Simulation summary

| Compound | Symmetry | Case | Functional | Remark | Result |
|---|---|---|---|---|---|
| m-HfO2 | - | complex of a substitutional nitrogen impurity at the oxygen site and a substitutional nitrogen impurity at the oxygen site, C1-symmetric defect at the 3-fold O site, q = +4 | r2SCAN | - | bond length N-N (at the defect) 1.116 Å; net spin moment 0 μB |
| 4H-SiC | P63mc | N on C's site next to interstitial N, 4H polytype, charge 0, Cs symmetry | RPBE at r²SCAN's lattice | - | bond length N-N (at the defect) 1.409 Å |
| InGaZnO4 | P2/m | complex of a substitutional nitrogen impurity at the oxygen site and a substitutional nitrogen impurity at the oxygen site, row-ordered Ga/Zn, charge state +3, C1 symmetry | r2SCAN | further local modes may be missing | bond length N-N (at the defect) 1.175 Å; net spin moment 1 μB |
| clean Ir(111) | - | N atom (in N2; bonded to N) of reacted N2O (split into N2 (on Ir) and O (on Ir)), coverage = 0.98/nm2 | r²SCAN+rVV10 | other products may be lower | bond length N-N 1.11 Å; height above the adsorbate-free surface's top heavy atom 3.2 Å |